Simulation summary

| formula | theory | breaking Co-C bond distance at the TS [Å] | C-H separation at the saddle point for the nascent bond [Å] | TS imaginary mode frequency with a frozen slab (absolute value) [1/cm] | total net Bader charge of the adsorbed species in the TS geometry [e] | zero-point energy contribution to the forward activation barrier [eV] |
|---|---|---|---|---|---|---|
| reaction Co(CH3CH(CH2)CH3)Cl* + H* → CoCl* + CH3CH(CH3)CH3* on Al/Co-terminated CoAl(110) | rev-vdW-DF2 | 2.00 | 1.69 | 664 | -0.76 | 0.02 |